First-principles data

the reaction BH2N(CH3)2* → N(CH3)2* + BH2* on Mo(111) was studied in rev-vdW-DF2 (remark: this method missed its lab check), where its activation barrier from the adsorbed reactant equals 0.55 eV and its energy of the transition state relative to the gas-phase reactant equals -1.37 eV.